Calculations on gaseous IrBr4 (name: iridium tetrabromide) with binary-encounter-Bethe (BEB) theory on Hartree-Fock orbitals with an ωB97M-V threshold (remark: not checked against measurements; its ionization threshold is unsure; Hartree-Fock's electronic state may differ from DFT's; a ground state's spin is unsure) yield a total electron-impact ionization cross section at 10 eV of 0.0653 Å², a total electron-impact ionization cross section at 12 eV of 0.585 Å², a total electron-impact ionization cross section at 15 eV of 3.13 Å², a total electron-impact ionization cross section at 20 eV of 8.04 Å², a total electron-impact ionization cross section at 30 eV of 14.1 Å² and a total electron-impact ionization cross section at 50 eV of 18.7 Å².

With binary-encounter-Bethe (BEB) theory on Hartree-Fock orbitals with an ωB97M-V threshold, we obtain for gaseous SiFBrI2 (name: bromofluorodiiodosilane) (remark: not checked against measurements) a total electron-impact ionization cross section at 10 eV of 0.0323 Å², a total electron-impact ionization cross section at 12 eV of 0.934 Å², a total electron-impact ionization cross section at 15 eV of 3.69 Å², a total electron-impact ionization cross section at 20 eV of 7.84 Å², a total electron-impact ionization cross section at 30 eV of 12.9 Å² and a total electron-impact ionization cross section at 50 eV of 16.3 Å².

Calculations on gaseous C6H5F (name: fluorobenzene) with binary-encounter-Bethe (BEB) theory on Hartree-Fock orbitals with an ωB97M-V threshold (remark: not checked against measurements) yield a total electron-impact ionization cross section at 10 eV of 0.172 Å², a total electron-impact ionization cross section at 12 eV of 0.811 Å², a total electron-impact ionization cross section at 15 eV of 1.81 Å², a total electron-impact ionization cross section at 20 eV of 4.02 Å², a total electron-impact ionization cross section at 30 eV of 7.90 Å² and a total electron-impact ionization cross section at 50 eV of 11.5 Å².

Calculations on gaseous RuCl3 (name: ruthenium trichloride) with binary-encounter-Bethe (BEB) theory on Hartree-Fock orbitals with an ωB97M-V threshold (remark: not checked against measurements; Hartree-Fock's electronic state may differ from DFT's) yield a total electron-impact ionization cross section at 10 eV of 0.0108 Å², a total electron-impact ionization cross section at 12 eV of 0.242 Å², a total electron-impact ionization cross section at 15 eV of 1.50 Å², a total electron-impact ionization cross section at 20 eV of 4.63 Å², a total electron-impact ionization cross section at 30 eV of 8.88 Å² and a total electron-impact ionization cross section at 50 eV of 12.4 Å².

Calculations on gaseous GaBr2 (name: gallium dibromide) with binary-encounter-Bethe (BEB) theory on Hartree-Fock orbitals with an ωB97M-V threshold (remark: not checked against measurements) yield a total electron-impact ionization cross section at 10 eV of 0.119 Å², a total electron-impact ionization cross section at 12 eV of 0.488 Å², a total electron-impact ionization cross section at 15 eV of 2.38 Å², a total electron-impact ionization cross section at 20 eV of 5.25 Å², a total electron-impact ionization cross section at 30 eV of 8.45 Å² and a total electron-impact ionization cross section at 50 eV of 10.6 Å².

With binary-encounter-Bethe (BEB) theory on Hartree-Fock orbitals with an ωB97M-V threshold, we obtain for gaseous GeH2I (name: iodogermyl radical) (remark: not checked against measurements) a total electron-impact ionization cross section at 10 eV of 0.239 Å², a total electron-impact ionization cross section at 12 eV of 1.16 Å², a total electron-impact ionization cross section at 15 eV of 3.02 Å², a total electron-impact ionization cross section at 20 eV of 5.54 Å², a total electron-impact ionization cross section at 30 eV of 8.38 Å² and a total electron-impact ionization cross section at 50 eV of 9.83 Å².

With binary-encounter-Bethe (BEB) theory on Hartree-Fock orbitals with an ωB97M-V threshold, we obtain for gaseous CrO2(NH2)2 (name: diamidodioxochromium) (remark: not checked against measurements; its ionization threshold is unsure; Hartree-Fock's electronic state may differ from DFT's; a structure keeps a stray imaginary mode) a total electron-impact ionization cross section at 10 eV of 0.0721 Å², a total electron-impact ionization cross section at 12 eV of 0.322 Å², a total electron-impact ionization cross section at 15 eV of 0.897 Å², a total electron-impact ionization cross section at 20 eV of 2.70 Å², a total electron-impact ionization cross section at 30 eV of 5.87 Å² and a total electron-impact ionization cross section at 50 eV of 8.98 Å².

With binary-encounter-Bethe (BEB) theory on Hartree-Fock orbitals with an ωB97M-V threshold, we obtain for gaseous Sn(O)H (name: hydridooxotin) (remark: not checked against measurements; its ionization threshold is unsure) a total electron-impact ionization cross section at 10 eV of 0.104 Å², a total electron-impact ionization cross section at 12 eV of 0.570 Å², a total electron-impact ionization cross section at 15 eV of 1.38 Å², a total electron-impact ionization cross section at 20 eV of 2.71 Å², a total electron-impact ionization cross section at 30 eV of 4.38 Å² and a total electron-impact ionization cross section at 50 eV of 5.48 Å².

With binary-encounter-Bethe (BEB) theory on Hartree-Fock orbitals with an ωB97M-V threshold, we obtain for gaseous SCl3 (name: sulfur trichloride) (remark: not checked against measurements) a total electron-impact ionization cross section at 10 eV of 0.0445 Å², a total electron-impact ionization cross section at 12 eV of 0.261 Å², a total electron-impact ionization cross section at 15 eV of 1.50 Å², a total electron-impact ionization cross section at 20 eV of 4.42 Å², a total electron-impact ionization cross section at 30 eV of 8.45 Å² and a total electron-impact ionization cross section at 50 eV of 11.7 Å².

With binary-encounter-Bethe (BEB) theory on Hartree-Fock orbitals with an ωB97M-V threshold, we obtain for gaseous CFClBr (name: bromochlorofluoromethyl radical) (remark: not checked against measurements) a total electron-impact ionization cross section at 10 eV of 0.0849 Å², a total electron-impact ionization cross section at 12 eV of 0.248 Å², a total electron-impact ionization cross section at 15 eV of 1.15 Å², a total electron-impact ionization cross section at 20 eV of 3.05 Å², a total electron-impact ionization cross section at 30 eV of 5.89 Å² and a total electron-impact ionization cross section at 50 eV of 8.39 Å².

With binary-encounter-Bethe (BEB) theory on Hartree-Fock orbitals with an ωB97M-V threshold, we obtain for gaseous ReOCl (name: chlorooxorhenium) (remark: not checked against measurements; Hartree-Fock's electronic state may differ from DFT's) a total electron-impact ionization cross section at 10 eV of 0.0581 Å², a total electron-impact ionization cross section at 12 eV of 0.366 Å², a total electron-impact ionization cross section at 15 eV of 1.20 Å², a total electron-impact ionization cross section at 20 eV of 3.25 Å², a total electron-impact ionization cross section at 30 eV of 6.04 Å² and a total electron-impact ionization cross section at 50 eV of 8.33 Å².

Calculations on gaseous MoCl4(OiPr) (name: tetrachloro(isopropoxo)molybdenum) with binary-encounter-Bethe (BEB) theory on Hartree-Fock orbitals with an ωB97M-V threshold (remark: not checked against measurements; its ionization threshold is unsure; Hartree-Fock's electronic state may differ from DFT's) yield a total electron-impact ionization cross section at 10 eV of 0.0946 Å², a total electron-impact ionization cross section at 12 eV of 0.321 Å², a total electron-impact ionization cross section at 15 eV of 2.31 Å², a total electron-impact ionization cross section at 20 eV of 7.78 Å², a total electron-impact ionization cross section at 30 eV of 15.8 Å² and a total electron-impact ionization cross section at 50 eV of 22.7 Å².

With binary-encounter-Bethe (BEB) theory on Hartree-Fock orbitals with an ωB97M-V threshold, we obtain for gaseous Sn(allyl)Cl3 (name: (allyl)trichlorotin) (remark: not checked against measurements) a total electron-impact ionization cross section at 10 eV of 0.0491 Å², a total electron-impact ionization cross section at 12 eV of 0.370 Å², a total electron-impact ionization cross section at 15 eV of 2.13 Å², a total electron-impact ionization cross section at 20 eV of 6.64 Å², a total electron-impact ionization cross section at 30 eV of 13.0 Å² and a total electron-impact ionization cross section at 50 eV of 18.1 Å².

With binary-encounter-Bethe (BEB) theory on Hartree-Fock orbitals with an ωB97M-V threshold, we obtain for gaseous PMe2Ph (name: dimethyl(phenyl)phosphine) (remark: not checked against measurements) a total electron-impact ionization cross section at 10 eV of 0.635 Å², a total electron-impact ionization cross section at 12 eV of 1.80 Å², a total electron-impact ionization cross section at 15 eV of 3.88 Å², a total electron-impact ionization cross section at 20 eV of 8.46 Å², a total electron-impact ionization cross section at 30 eV of 15.3 Å² and a total electron-impact ionization cross section at 50 eV of 20.8 Å².

Calculations on gaseous Mg(NH2)2 (name: diamidomagnesium) with binary-encounter-Bethe (BEB) theory on Hartree-Fock orbitals with an ωB97M-V threshold (remark: not checked against measurements) yield a total electron-impact ionization cross section at 10 eV of 0.404 Å², a total electron-impact ionization cross section at 12 eV of 1.07 Å², a total electron-impact ionization cross section at 15 eV of 2.14 Å², a total electron-impact ionization cross section at 20 eV of 4.04 Å², a total electron-impact ionization cross section at 30 eV of 6.44 Å² and a total electron-impact ionization cross section at 50 eV of 8.27 Å².

Calculations on gaseous InCl(NH2) (name: amidochloroindium) with binary-encounter-Bethe (BEB) theory on Hartree-Fock orbitals with an ωB97M-V threshold (remark: not checked against measurements) yield a total electron-impact ionization cross section at 10 eV of 0.176 Å², a total electron-impact ionization cross section at 12 eV of 0.529 Å², a total electron-impact ionization cross section at 15 eV of 1.87 Å², a total electron-impact ionization cross section at 20 eV of 4.07 Å², a total electron-impact ionization cross section at 30 eV of 6.82 Å² and a total electron-impact ionization cross section at 50 eV of 9.21 Å².

With binary-encounter-Bethe (BEB) theory on Hartree-Fock orbitals with an ωB97M-V threshold, we obtain for gaseous GeHI2 (name: diiodogermyl radical) (remark: not checked against measurements) a total electron-impact ionization cross section at 10 eV of 0.253 Å², a total electron-impact ionization cross section at 12 eV of 1.59 Å², a total electron-impact ionization cross section at 15 eV of 4.45 Å², a total electron-impact ionization cross section at 20 eV of 8.17 Å², a total electron-impact ionization cross section at 30 eV of 12.2 Å² and a total electron-impact ionization cross section at 50 eV of 14.3 Å².

With binary-encounter-Bethe (BEB) theory on Hartree-Fock orbitals with an ωB97M-V threshold, we obtain for gaseous SiFI (name: fluoroiodosilylene) (remark: not checked against measurements) a total electron-impact ionization cross section at 10 eV of 0.0805 Å², a total electron-impact ionization cross section at 12 eV of 0.982 Å², a total electron-impact ionization cross section at 15 eV of 2.54 Å², a total electron-impact ionization cross section at 20 eV of 4.69 Å², a total electron-impact ionization cross section at 30 eV of 7.31 Å² and a total electron-impact ionization cross section at 50 eV of 8.96 Å².

Calculations on gaseous Sn(vinyl)2 (name: divinyltin) with binary-encounter-Bethe (BEB) theory on Hartree-Fock orbitals with an ωB97M-V threshold (remark: not checked against measurements) yield a total electron-impact ionization cross section at 10 eV of 0.617 Å², a total electron-impact ionization cross section at 12 eV of 1.89 Å², a total electron-impact ionization cross section at 15 eV of 3.84 Å², a total electron-impact ionization cross section at 20 eV of 6.96 Å², a total electron-impact ionization cross section at 30 eV of 11.2 Å² and a total electron-impact ionization cross section at 50 eV of 14.1 Å².

With binary-encounter-Bethe (BEB) theory on Hartree-Fock orbitals with an ωB97M-V threshold, we obtain for gaseous TaF3(OH) (name: trifluoro(hydroxo)tantalum) (remark: not checked against measurements; Hartree-Fock's electronic state may differ from DFT's) a total electron-impact ionization cross section at 10 eV of 0.116 Å², a total electron-impact ionization cross section at 12 eV of 0.269 Å², a total electron-impact ionization cross section at 15 eV of 0.462 Å², a total electron-impact ionization cross section at 20 eV of 1.36 Å², a total electron-impact ionization cross section at 30 eV of 3.83 Å² and a total electron-impact ionization cross section at 50 eV of 6.42 Å².

Calculations on gaseous BBr3(py) (name: tribromo(pyridine)boron) with binary-encounter-Bethe (BEB) theory on Hartree-Fock orbitals with an ωB97M-V threshold (remark: not checked against measurements) yield a total electron-impact ionization cross section at 10 eV of 0.175 Å², a total electron-impact ionization cross section at 12 eV of 1.73 Å², a total electron-impact ionization cross section at 15 eV of 5.24 Å², a total electron-impact ionization cross section at 20 eV of 10.8 Å², a total electron-impact ionization cross section at 30 eV of 18.3 Å² and a total electron-impact ionization cross section at 50 eV of 24.2 Å².

With binary-encounter-Bethe (BEB) theory on Hartree-Fock orbitals with an ωB97M-V threshold, we obtain for gaseous BClI (name: chloroiodoboron) (remark: not checked against measurements) a total electron-impact ionization cross section at 10 eV of 0.256 Å², a total electron-impact ionization cross section at 12 eV of 0.905 Å², a total electron-impact ionization cross section at 15 eV of 2.34 Å², a total electron-impact ionization cross section at 20 eV of 4.87 Å², a total electron-impact ionization cross section at 30 eV of 7.89 Å² and a total electron-impact ionization cross section at 50 eV of 9.86 Å².

With binary-encounter-Bethe (BEB) theory on Hartree-Fock orbitals with an ωB97M-V threshold, we obtain for gaseous SbHBr2 (name: dibromohydridoantimony) (remark: not checked against measurements) a total electron-impact ionization cross section at 10 eV of 0.0446 Å², a total electron-impact ionization cross section at 12 eV of 0.680 Å², a total electron-impact ionization cross section at 15 eV of 2.87 Å², a total electron-impact ionization cross section at 20 eV of 6.25 Å², a total electron-impact ionization cross section at 30 eV of 10.2 Å² and a total electron-impact ionization cross section at 50 eV of 12.6 Å².

With binary-encounter-Bethe (BEB) theory on Hartree-Fock orbitals with an ωB97M-V threshold, we obtain for gaseous Te(iPr)Cl (name: chloro(isopropyl)tellurium) (remark: not checked against measurements) a total electron-impact ionization cross section at 10 eV of 0.614 Å², a total electron-impact ionization cross section at 12 eV of 1.43 Å², a total electron-impact ionization cross section at 15 eV of 3.22 Å², a total electron-impact ionization cross section at 20 eV of 6.88 Å², a total electron-impact ionization cross section at 30 eV of 11.9 Å² and a total electron-impact ionization cross section at 50 eV of 15.6 Å².